First-principles data

Formula	Functional	Δμz [D]
diamond NV⁻ center under an applied strain of (−0.28, −0.28, +0.14)%	ΔSCF r2SCAN with Berry-phase dipoles	2.23
NV⁻ in 3C-SiC at (+0.3, +0.3, +2)% strain	ΔSCF r2SCAN with Berry-phase dipoles	-0.078